When Ta2CaSrO6 in P4/mmm, no. 123 is calculated with SevenNet-0 (machine-learned potential), the elastic constant C44 is 31.49 GPa, the Poisson's ratio (Hill average) is 0.352, the longitudinal speed of sound in a polycrystal is 5.941 km/s, the transverse speed of sound in a polycrystal is 2.837 km/s and the elastic Debye temperature is 401.3 K.
We ran DFT-LDA on Ge3STe2 in I4/mmm and found that its elastic constant C44 is 27.15 GPa, its Poisson's ratio (Hill average) is 0.207, its longitudinal speed of sound in a polycrystal is 4.473 km/s, its transverse speed of sound in a polycrystal is 2.717 km/s and its elastic Debye temperature is 313.0 K.
When defect chalcopyrite cadmium gallium selenide is calculated with MACE-MPA-0 (machine-learned potential), the elastic constant C44 is 27.05 GPa, the Poisson's ratio (Hill average) is 0.265, the longitudinal speed of sound in a polycrystal is 3.362 km/s, the transverse speed of sound in a polycrystal is 1.901 km/s and the elastic Debye temperature is 209.1 K.
When Ge11Sn in P3m1 is calculated with GFN1-xTB (tight binding), the elastic constant C44 is 27.51 GPa, the Poisson's ratio (Hill average) is 0.317, the Vickers hardness (empirical estimate) is 4.261 GPa, the longitudinal speed of sound in a polycrystal is 4.546 km/s, the transverse speed of sound in a polycrystal is 2.355 km/s and the elastic Debye temperature is 268.6 K.
We ran MACE-MPA-0+D3(BJ) (machine-learned potential) on InGa3Se2S2 in P3m1 and found that its elastic constant C44 is 15.66 GPa.
We ran MACE-MPA-0 (machine-learned potential) on TaLi2SbO6 in R-3, no. 148 and found that its elastic constant C44 is 112.1 GPa, its Poisson's ratio (Hill average) is 0.216, its longitudinal speed of sound in a polycrystal is 6.482 km/s, its transverse speed of sound in a polycrystal is 3.903 km/s and its elastic Debye temperature is 579.4 K.
We ran GGA-PBEsol on B1 hafnium mononitride and found that its elastic constant C44 is 123.2 GPa, its Poisson's ratio (Hill average) is 0.257, its longitudinal speed of sound in a polycrystal is 6.073 km/s, its transverse speed of sound in a polycrystal is 3.473 km/s and its elastic Debye temperature is 511.7 K. When it is measured, the C44 is 150 GPa (rock salt), the Poisson's ratio is 0.25 (cubic) and the Debye temperature is 421 K (B1, calorimetric, computed per mole of metal atoms, not per mole of all atoms, low-temperature specific heat).
We ran GGA-PBE on AlAgLi2 in Fm-3m, no. 225 and found that its elastic constant C44 is 48.78 GPa and its Poisson's ratio (Hill average) is 0.316.
When trirutile zinc tantalate is calculated with PET-OMat-S (machine-learned potential), the elastic constant C44 is 69.32 GPa, the Poisson's ratio (Hill average) is 0.308, the longitudinal speed of sound in a polycrystal is 5.963 km/s, the transverse speed of sound in a polycrystal is 3.142 km/s and the elastic Debye temperature is 458.5 K.
We ran Stillinger-Weber (force field) on Zn2SeTe in P3m1, no. 156 and found that its elastic constant C44 is 28.31 GPa, its Poisson's ratio (Hill average) is 0.316, its longitudinal speed of sound in a polycrystal is 4.724 km/s, its transverse speed of sound in a polycrystal is 2.449 km/s and its elastic Debye temperature is 276.8 K.
We ran SevenNet-0 (machine-learned potential) on SnInLa4Si4 in P4/m, no. 83 (at the lattice parameters of La4InSnGe4) and found that its elastic constant C44 is 26.39 GPa.
When Al2GaInSb4 in P3m1, no. 156 is calculated with GGA-PBEsol (remark: doubtful), the elastic constant C44 is 18.17 GPa, the Poisson's ratio (Hill average) is 0.324, the Vickers hardness (empirical estimate) is 2.942 GPa, the longitudinal speed of sound in a polycrystal is 3.891 km/s, the transverse speed of sound in a polycrystal is 1.984 km/s and the elastic Debye temperature is 212.0 K.
We ran PET-OMAD-S (machine-learned potential) on ZrCaNP in R3m, no. 160 and found that its elastic constant C44 is 89.53 GPa, its Poisson's ratio (Hill average) is 0.258, its longitudinal speed of sound in a polycrystal is 6.799 km/s, its transverse speed of sound in a polycrystal is 3.882 km/s and its elastic Debye temperature is 505.7 K.
When wurtzite zinc(II) oxide in P6_3mc, no. 186 is calculated with PET-MAD-S 1.6 (machine-learned potential), the elastic constant C44 is 37.47 GPa, the Poisson's ratio (Hill average) is 0.373, the longitudinal speed of sound in a polycrystal is 5.957 km/s, the transverse speed of sound in a polycrystal is 2.679 km/s and the elastic Debye temperature is 395.2 K. In experiments on it, the C44 is 42.47 GPa (hexagonal, single crystal, 298 K), the Poisson's ratio is 0.358 (hexagonal, 293 K, polycrystal average from single-crystal data), the longitudinal speed of sound is 6340 m/s, or 6.34 km/s, the transverse speed of sound is 3 km/s and the Debye temperature is 419.1 K (wurtzite, 298 K, from elastic constants, Hill average of single-crystal elastic constants, ultrasonic pulse).
When NbVCP in P-6m2, no. 187 is calculated with PET-MAD-S 1.6 (machine-learned potential), the elastic constant C44 is 189.4 GPa.
We ran optB88-vdW on CsCl-type RuTi and found that its elastic constant C44 is 84.87 GPa, its Poisson's ratio (Hill average) is 0.292, its longitudinal speed of sound in a polycrystal is 6.532 km/s, its transverse speed of sound in a polycrystal is 3.540 km/s and its elastic Debye temperature is 481.6 K.